{"formula": "Bi3GaO6", "sg": "R3", "xc": "rSCAN", "electron effective mass m* [m_0]": 1.30}
{"formula": "3R-MoS2", "sg": "R3m", "xc": "PBE+D3(BJ)", "electron effective mass m* [m_0]": 0.61, "measured": "MoS2 (P63/mmc): electron mass = 0.85 m_e (approximate, electron-doped surface layer, density of order 1e13 cm-2, ARPES)"}
{"formula": "CsKAgSbCl6", "sg": "F-43m", "xc": "DFT (PBE)", "electron effective mass m* [m_0]": 0.35}
{"formula": "ordered GeSe1.5S0.5", "sg": "C2", "xc": "DFT (PBE)", "electron effective mass m* [m_0]": 0.55}
{"formula": "HfWO5", "sg": "Pmc2_1", "xc": "PBE+U", "electron effective mass m* [m_0]": 1.79}
{"formula": "Sn5S7Se3", "sg": "Cm", "case": "sheet, 2 layers", "xc": "PBE+D3(BJ)", "remark": "doubtful", "electron effective mass m* [m_0]": 0.36}
{"formula": "4H-PbI2", "case": "two-dimensional crystal, 1 layer", "xc": "GLLB-SC", "electron effective mass m* [m_0]": 0.30}
{"formula": "B4AlSbAs4", "sg": "Cm", "xc": "DFT (PBE)", "remark": "doubtful", "electron effective mass m* [m_0]": 0.44}